compound	space group	system	method	remark	M_tot per cell [μ_B]	max. atomic spin moment ms [μ_B]	maximum magnitude of the site-projected orbital moment [μ_B]
CuSiO3	Pmma, orthorhombic	Li dopant on a Si site (Li_Si), 25% Li doping	PBEsol+SOC	not the ground state; doubtful: the moment doesn't fit the electron count, so bands are partly filled on this k-mesh	1.521	0.253	0.027